crystal	space group	system	method	remark	result
anatase TiO₂	-	Re-for-Ti substitution	r²SCAN with HSE06 band edges	such peaks were too low in GaN	PL band maximum ħω_max for radiative capture of a VBM hole in charge state +2 1.42 eV
monoclinic InGaZnO₄	P2/m	O self-interstitial, Ga and Zn ordered in rows, charge -2, atom: Zn with 6 O at 2.01 to 2.38 Å, 2.1 Å from the defect	r²SCAN ΔSCF	such values missed their lab check, which had only other elements	Zn 2p core-level shift relative to the perfect crystal -0.93 eV; Zn 2p initial-state CLS vs. defect-free bulk -0.99 eV; final-state contribution to the Zn 2p core-level shift relative to the perfect crystal 0.06 eV
supported Ni_4 cluster on Ru(0001) with a quarter-monolayer (2×2) adlayer of hcp-site O	-	not reacted with the substrate	r²SCAN+rVV10	this method missed its lab check; rests on an intact structure that is metastable against reacting with the surface; the program warned about an electronic state; the slab's magnetism may be an artefact	energy of the heaped or upright form less the flat-lying form 1.01 eV
β-Si3N4(0001) with 6.0 NH2 and 6.0 NH per nm²	-	reaction N-H* + SiH(NMe2)3 → N-SiH(NMe2)2* + HNMe2 (first ligand exchange), 1.50 nm² cell	r²SCAN+rVV10	-	d(Si-N) of the new bond, product 1.71 Å
molecular N₂ trapped interstitially in an amorphous In/Ga/Zn oxide, In:Ga:Zn = 1:2:1	-	vs. gas-phase N₂, Fermi level set to the CB edge	HISS	a learned potential made the glass; not checked against measurements; without dispersion	std. dev. of E_form over sites bordering voids at charge 0 0.23 eV
elementary step *CH₃CHCH → *CH₂CHCH + *H on the Si/Ti-terminated (131) facet of TiSi₂ (C54 structure, a < b < c)	-	-	r²SCAN+rVV10//rev-vdW-DF2	not checked against measurements	energy change of the surface reaction, each species adsorbed on its own 0.14 eV
amorphous ZrO2 on amorphous Al2O3	-	Zr atom (bonded to 6 O at 2.00 to 2.73 Å; 2.0 Å from the defect's centre; 0.5 Å into the amorphous ZrO2 from the interface) at an O vacancy (charge 0; 0.6 Å into the amorphous ZrO2 from the interface) in a stack	HSE06 ΔSCF	atoms' shifts narrowly missed their lab check; one small model of the interface	Zr 3d core-level shift (CLS) referenced to the same atom in the defect-free cell -1.05 eV
interstitial H at the Σ5 (310)[001] symmetric tilt grain boundary in L12 Al₃Sc	-	1 solute atom per 1.06 nm²	RPBE	not checked against measurements	change in Griffith work of interfacial separation per solute atom (Rice-Wang, negative if embrittling), solute kept at the site where cleavage finds it -0.23 eV
ZnF₂(110) slab	-	reaction Zn(acac)* + F* → Zn vacancy + ZnF(acac)(g) at a top Zn atom (originally bonded to 5 F), periodic surface cell, 1.65 nm² in area	ωB97M-V//r²SCAN+rVV10	not checked against measurements	energy cost of releasing the etch product from the surface into the gas phase 3.75 eV
amorphous In-Ga-Zn oxide (In:Ga:Zn = 2:1:1)	-	In atom (neighbours O at 2.13, 2.16, 2.22, 2.24, 2.25, 2.28 and 2.45 Å; nearest metal Ga at 3.00 Å; 3.58 Å from the defect) at an O vacancy holding one H (charge 0; as H on metal; the missing O was bonded to 3 In and 1 Ga; nearest metals In at 1.8 Å, In at 2.4 Å, Ga at 2.5 Å, In at 3.5 Å and In at 3.6 Å)	r2SCAN	a learned potential made the glass; this form is never the stable one in HSE06	s-projected atomic spin population (PAW sphere) 0.003 electrons; atomic p spin population (PAW sphere) 0.002 electrons; l = 2 spin population in the atom's PAW augmentation sphere 0.002 electrons
cadmium–tungsten neutral-atom pair in isolation	-	pair energy minus the sum of the isolated-atom energies, lowest state found	scalar-relativistic CCSD(T)	not checked against measurements	interaction potential at an internuclear distance of 0.45 Å 5476.2 eV; interaction potential at an internuclear distance of 0.9 Å 424.0 eV; interaction potential at an internuclear distance of 1 Å 263.1 eV
Si(111), with one H on each top Si atom, after adsorbing 5.2 H per nm²	-	removal of one surface atom as SiH2(g), 1.15 nm² cell	RPBE//r²SCAN+rVV10	not checked against measurements; a rebuilt layer, which a real surface needn't reach; an upper bound	energy cost of removal at the easiest site found, with any ligands abstracted from the surface 2.45 eV
tetragonal CuAl₂	I4/mcm	isolated 0.99 nm thick (110) slab, [11̄1̄] transport at 300 K, 9-atomic-layer slab with two Al-terminated surfaces, each cleaved 1.35 Å above the underlying Al layer, top side carrying an ordered F adlayer of 4.9 × 10¹⁴ atoms/cm²	RPBE on rescaled r²SCAN geometries	not checked against measurements	width-normalised ballistic conductance for a chemical potential shift of -0.2 eV 7.86 G₀/nm; width-normalised ballistic conductance for a chemical potential shift of -0.1 eV 7.84 G₀/nm; width-normalised ballistic conductance for a chemical potential shift of +0.1 eV 7.22 G₀/nm; width-normalised ballistic conductance for a chemical potential shift of +0.2 eV 6.94 G₀/nm
GaN	-	Ge-for-N substitution, charge +2, spin 3/2, about C3v symmetry, nucleus: Ga with 4 N at 1.95 to 1.96 Å, 3.31 Å from the atom with the most spin	DD-PBE0 on HSE06 geometries	-	e²qQ/h for ⁶⁹Ga -4.10 MHz; local spin population from Voronoi analysis 0.002 electrons
aqueous-phase Si–O bond scission in the SiO₂ cluster model Si(OH)₃-OSi(OH)₃ by HF in the presence of HCl	-	3 additional explicit water molecules, 1 M preassociated etchant, alternative associative pathway, not the lowest path found	r²SCAN-D4/SMD//B3LYP-D4	this method missed its lab check	Δ‡G at 25 °C (greatest increase from the reactants or any preceding local minimum) 50.3 kJ mol⁻¹
Mo_6 on single-layer WS₂	-	lowest total energy among the structures sampled, no cluster-surface reaction	HSE06+D3(BJ)//r²SCAN+rVV10	the same calculation in r2SCAN+rVV10 missed its lab check	energy per atom to break the cluster up completely into isolated adatoms on the surface 2.18 eV; average binding energy per atom of the supported cluster, free-atom reference (positive = bound) 3.23 eV; splitting energy into 4-atom + 2-atom adsorbed clusters 4.32 eV
Mo	Im-3m	slip by 1/2[11-1] on (112)	r2SCAN	not checked against measurements	unstable stacking fault energy γ_usf with relaxation only normal to the slip plane 1591 mJ/m²; normalized displacement at the GSFE curve maximum, with atoms relaxed only normal to the fault plane 0.43; ideal shear strength (atoms relaxed only normal to the slip plane) 23.70 GPa
amorphous In-Ga-Zn oxide (In:Ga:Zn = 4:1:1)	-	O atom (bonded to 3 In and 1 Ga at 2.09 to 2.27 Å), defect-free, quenched sample 2	HSE06 on r²SCAN geometries	such values missed their lab check; a learned potential made the glass	¹⁷O NMR quadrupolar coupling parameter C_Q -3.69 MHz
amorphous In-Ga-Zn oxide (In:Ga:Zn = 1:1:4)	-	Zn atom (with a share of the trapped electrons; neighbours O at 1.90, 2.03 and 2.14 Å; nearest metal In at 2.45 Å; 2.64 Å from the defect) at interstitial H (charge -1; as a hydroxyl; nearest metals Ga at 2.5 Å, Zn at 2.6 Å, Zn at 2.6 Å, In at 2.6 Å and Zn at 2.7 Å)	LAK ΔSCF on r²SCAN geometries	not checked against measurements; a learned potential made the glass; it may ionize in a larger cell; metals trap two of the electrons, and in HSE06 such forms are almost never as stable as charge +1; without the cell's charged background, about 0.2 eV higher per unit of positive charge	ΔBE(Zn 2p) relative to the Zn mean in the defect-free film -0.06 eV
ZnMe2 adsorbed on bare bixbyite In2O3(111)	-	coverage 0.56 × 10¹⁴ cm⁻², molecular state	RPBE-D3//r²SCAN+rVV10	not checked against measurements; at best metastable, as a reacted form is lower in r2SCAN+rVV10	electronic adsorption energy ΔE_ads, exothermic negative -0.77 eV
amorphous In-Ga oxide (In:Ga = 1:2)	-	In atom (bonded to 6 O at 2.09 to 2.62 Å), defect-free, quenched sample 2	r²SCAN with semicore states	such values missed their lab check, which had only other elements; a learned potential made the glass	¹¹⁵In NQCC (C_Q) 258 MHz
first transition state in the aqueous cleavage of the Ga-O bond of Ga(OH)2(H2O)-OSn(OH)3 (a cluster model of an oxide of In, Ga, Zn or Sn, such as IGZO or ITO) by HF2⁻	-	3 further explicit waters, etchant at 1 mol/L, a path on which the metal first binds the new group; at this point: Ga-F forms and H transfer	ωB97M-V/SMD//B3LYP-D4	-	Ga(central)–O(leaving) Wiberg index 0.49; IAO-derived charge of the gallium center 1.36 e; IAO charge on the leaving O -0.84 e; WBI of the forming Ga–F bond 0.08
α-cristobalite SiO₂(101) with single silanols (one OH per surface Si) at 4.9 per nm²	-	reaction O-Hf(C5H5)(NMe2)2* + NH3 → O-Hf(NH2)(NMe2)2* + CpH (co-reactant's ligand exchange; following O-H* + HfCp(NMe2)3 → O-Hf(C5H5)(NMe2)2* + HNMe2; the grafted Hf is bonded to one O of the surface), slab model with a 1.63 nm² lateral cell	transition-state theory on r²SCAN+rVV10	this method missed its lab check on barriers; a barrierless path may exist; a higher saddle may lie on the way; the products lie above the transition state	log10 of the reaction rate per free site in s⁻¹ from the gas at 1 Torr and 100 °C -7.3; log10 of the reaction rate per free site in s⁻¹ from the gas at 1 Torr and 200 °C -5.1; log10 of the reaction rate per free site in s⁻¹ from the gas at 1 Torr and 300 °C -3.7; log10 of the reaction rate per free site in s⁻¹ from the gas at 1 Torr and 400 °C -2.7; log10 of the surface reaction rate constant in s⁻¹, starting from the adsorbed state, at 100 °C -5.8; log10 of the surface reaction rate constant in s⁻¹, starting from the adsorbed state, at 200 °C -1.9
amorphous Al2O3 with 7.2 OH per nm²	-	S atom (bonded to O of the surface; accepting 2 H bonds from O) of adsorbed atomic S, coverage 0.90 per nm²	r²SCAN ΔSCF on r²SCAN+rVV10 geometries	its lab check passed, but had no case like this; one small patch, and a learned potential made the glass; the surface is metastable, as it has a lower form; at best metastable, as a reacted form is lower; less sure, as electrons probably drifted into a level that the hole pulls down	S 2p3/2 BE (vs. E_vac of the adsorbate-free surface, one-point calibration to experiment) 167.48 eV
SiF₂N(CH₃)₂ on Si-terminated NbSi₂(101̄2)	-	-	rev-vdW-DF2	-	net Bader charge of the adsorbate -0.54 e; work function shift on adsorption at 1 adsorbate per 1.53 nm² -0.29 eV; harmonic ν_max of the adsorbate 3048 cm^-1
AbbA CaB-stacked parallel SnS₂-on-GaS heterobilayer	-	stacking order: bottom → top, anions: uppercase, in-plane lattices: strained to match	rev-vdW-DF2 with spin-orbit coupling	not checked against measurements	highest valence-band energy minus the top-side vacuum energy, at 0.25 of the way from the Γ point to the K point -6.298 eV; contribution of layer 1 from the bottom to the valence band maximum 90 %; contribution of layer 2 from the bottom to the valence band maximum 10 %; energy of the conduction band bottom at M with the top-side vacuum level set to zero -5.434 eV; fraction of the CBM probability density in layer 1 from the bottom 2 %; fraction of the CBM probability density in layer 2 from the bottom 98 %
hexagonal Ti₅Si₃	P6₃/mcm	O interstitial defect, H₂O/H₂ atmosphere at 1 bar per gas, in the absence of compound formation	r²SCAN+rVV10 on rescaled r²SCAN geometries	not checked against measurements; beyond the dilute limit, so only a formal value	log10 of the oxygen solubility (atoms per host atom) at 100 °C 45.6; log10 of the oxygen solubility (atoms per host atom) at 400 °C 24.0; log10 of the oxygen solubility (atoms per host atom) at 800 °C 14.2
reaction SiI* + H* → HI* + Si* on Ru/Si-terminated CsCl-type RuSi(110)	-	-	RPBE//rev-vdW-DF2	-	activation energy relative to the separately adsorbed reactants 1.65 eV
initially bare MgO(100), after adsorbing 0.7 HBr per nm²	-	1.41 nm² cell	HSE06//r²SCAN+rVV10	-	valence band maximum of the slab's upper half relative to vacuum -6.67 eV; E_CBM − E_vac for the slab's top half -1.63 eV
the aqueous half-reaction [Pt(OH)3(H2O)3]⁺ + 2 H⁺ + 2 e⁻ ⇌ [Pt(OH)(H2O)3]⁺ + 2 H2O	-	-	ωB97M-V/SMD//B3LYP-D4 with 12 explicit outer waters plus a DLPNO-CCSD(T) correction found without them	the method's mean absolute error on like measurements is 0.09 V	standard potential E° vs. SHE 0.91 V
tetragonal P42/nmc ZrO₂ with Sn substituting 3.12% of the cations	-	cell and ions relaxed to zero stress, single Zr₃₁SnO₆₄ SQS cell	PBEsol	not checked against measurements	minimum pseudocubic lattice parameter 5.070 Å; intermediate-length cell edge in the pseudocubic setting 5.070 Å; longest edge of the pseudocubic cell 5.184 Å
the 180° domain wall on (11-20) in wurtzite AlP	-	the armchair inversion boundary, at -3% biaxial strain across the polar axis	HSE06 on r²SCAN+rVV10 geometries	not checked against measurements	domain-wall energy 288 mJ/m²; Peierls barrier of the domain wall per unit area 295.2 mJ/m²